First-principles data

Cs2AuBi (space group Cmcm) | SG4 | directional harmonic mean hole mass ⟨1/m_h*⟩⁻¹ 1.176 m_e
Cs2ScI5 (space group P4/mmm), +1.5% uniaxial strain along [001] | hybrid DFT (HSE06) | calculated VBM–CBM gap 3.06 eV
Sr2BiNbO6 (space group C2/m) | SevenNet-0 (machine-learned potential) | bulk modulus K 126 GPa
CdCN2 (space group R-3m), (0001) biaxial strain, ε = -2.4% | vdW-DF3-opt1 | directional harmonic mean hole mass ⟨1/m_h*⟩⁻¹ 0.785 m_e | ΔE vs. the undeformed cell 6.634 meV/atom | mean in-plane normal stress in the tension-positive convention -3.357 GPa
Li3NiO2 (space group P42/mnm) | SevenNet-0 (machine-learned potential) | average volume per atom 11.1 Å^3/atom
Ag, (110) biaxial strain, ε = -0.75% | SevenNet-0 (machine-learned potential) | ΔE vs. the undeformed cell 0.554 meV/atom | mean in-plane normal stress in the tension-positive convention -0.653 GPa
BaCaMo2O8 (space group I-4) | DFT (r2SCAN) | average volume per atom 14.9 Å^3/atom
4H-ZnS | hybrid DFT (HSE06) | a 3.834 Å | c 12.54 Å | mass density 4.053 g/cm3 | average nearest-neighbor distance 2.349 Å | shortest bond length from S to its first coordination sphere 2.348 Å | maximum first-shell S–neighbour separation r_max 2.353 Å [experiment: a = 3.82, c = 12.48 Å (4H); ZnS (hexagonal, P63mc): density = 4.09 g/cm³]
Mn5In (space group Cmmm) | MACE-MPA-0 (machine-learned potential) | average volume per atom 13.1 Å^3/atom
Ge6Se5Te (space group C2/m), at 2 GPa | hybrid DFT (HSE06) | calculated direct gap E_g,dir 0.193 eV
Ba4NiAgO8 (space group Cmmm), ε_[100] = +1%, uniaxial | DFT (r2SCAN) | electronic density of states near the Fermi level (within about 0.4 eV) 0.616 states/eV per atom | spin polarisation of the electronic states near the Fermi level -26.94 % | maximum local spin moment 0.265 Bohr magnetons | ΔE vs. the undeformed cell 0.263 meV/atom | σ (uniaxial, tension positive) 1.219 GPa
SrCoZnGa2 (space group P4/mmm) | DFT (r2SCAN) | heat of formation -0.28 eV per atom
XeC2O4F2 (space group C2/m), at 1.5 GPa | DFT (LDA) (remark: doubtful) | directional harmonic mean hole mass ⟨1/m_h*⟩⁻¹ 3.103 m_e
NaF2H (space group R-3m) | DFT-PBEsol | minimum optical phonon frequency ω_min at the Γ point (imaginary modes negative) 154.9 cm-1 | mean high-frequency relative permittivity 1.728 | long-wavelength refractive index n_∞ averaged over polarisation directions 1.314 | birefringence n_∥ − n_⊥ relative to the optic axis 0.075 [experiment: refractive index = 1.331 (at 589 nm, greatest principal value)]
Cs2Eu2AsSb (space group P4mm) | DFT (r2SCAN) (remark: doubtful: the gap is so narrow that the bands may be inverted) | directional harmonic mean hole mass ⟨1/m_h*⟩⁻¹ 7.306 m_e
LaAgSeSO8 (space group P3m1) | WC (remark: doubtful: it includes the strain energy of another functional's geometry) | heat of formation -1.31 eV per atom
SiSn (space group I-4), (001) plane strained biaxially by +1.6%, remaining dimensions unchanged | DFT (LDA) | calculated direct gap E_g,dir 0.396 eV
CaCu3O4 (space group Cmmm) | MACE-MPA-0 (machine-learned potential) | heat of formation -1.26 eV per atom
Mg4ZnS4Se (space group R3m) | SevenNet-0 (machine-learned potential) | minimum optical phonon frequency ω_min at the Γ point (imaginary modes negative) 45.10 cm-1
CrPd5Cu2 (space group I4/mmm) | MACE-MPA-0 (machine-learned potential) (remark: not the ground state) | stiffness matrix element C44 91.17 GPa | ν_H 0.335 | speed of sound (longitudinal, polycrystalline) 4.604 km/s | S-wave velocity of the polycrystalline material 2.296 km/s | Debye temperature from elastic constants 314.9 K
Mo5Ru2 (space group C2/m) | DFT-PBEsol | electronic density of states near the Fermi level (within about 0.2 eV) 0.916 states/eV per atom
C8H24Ga2N2 (space group P21/c) | PET-OMat-S+D3(BJ) (machine-learned potential) | average volume per atom 8.9 Å^3/atom
pyrochlore Ca2Ta2O7, under uniaxial strain of +1.6% in the [111] direction, other dimensions fixed | hybrid DFT (HSE06) | electron band mass 0.71 m_e
Ca2ZnSn2 (space group C2/m) | DFT-PBEsol | average volume per atom 25.6 Å^3/atom